Calculated properties

Formula	Space group	Case	Method	Remark	Result
alpha-Al$_2$O$_3$	R$\bar{3}$c, #167	complex of a zinc-on-aluminum substitution and a zinc-on-aluminum substitution, q = +1, S = 3/2, approximately C1 symmetry	HSE06	the ground state is unsure	net spin on all the Al atoms -0.04 electrons; net spin on all the O atoms 2.76 electrons; net spin on all the Zn atoms 0.28 electrons
aqueous Si–N hydrolysis (cluster: SiF$_3$-NHSi(CH$_3$)$_3$, model for: SiCN, reagent: H2O, assisting species: H$_3$PO$_4$)	-	with 3 extra explicit water molecules and 1 M etchant, via an associative route	PBE0-D3(BJ)/SMD//B3LYP-D4	this method missed its lab check; the change with temperature is unreliable; ωB97M-V's Si-N barriers are far below those from measured etch rates	log10 of the Eyring rate per bond in s⁻¹ (80 °C, 1 mol/L of etchant) 4.6; log10 of the Eyring rate per bond in s⁻¹ (160 °C, 1 mol/L of etchant) 5.4
initially bare Al(111), then modified (added Cl: 10.9 per nm²)	-	recoil ejection of AlCl from the surface, kick along the outward normal to the group fragment of 1 Al and 1 Cl as a whole with ligands that it shared with its neighbours, which has 7 Al-Al and 1 Cl-Al bonds to the surface and whose Al lies 5.66 Å below the highest atom, 0.83 nm² cell at 0 K	RPBE on r2SCAN geometries	the same calculation in r2SCAN missed its lab check on differences between elements' cohesive energies	frozen-atom removal energy (to take neutral fragment of 1 Al and 1 Cl far away with every atom frozen) 1.62 eV
reaction Ni(iPr-amd)2(g) + AlH(CH3)2(g) → NiAl(s) + HiPr-amd(g) + CH3CHCH2(g) + CH3CCH(g) + CH3CN(g) + HCN(g) + 5/2 H2(g) + CH4(g)	-	HiPr-amd: N,N'-diisopropylacetamidine, iPr-amd: N,N'-diisopropylacetamidinate	optB88-vdW//rev-vdW-DF2	this method missed its lab check, putting depositions too far uphill	electronic reaction energy 3.00 eV; reaction free energy with each gas at 1 bar (200 °C) -2.29 eV; reaction free energy with each gas at 1 bar (300 °C) -3.24 eV; reaction free energy with each gas at 1 bar (400 °C) -4.18 eV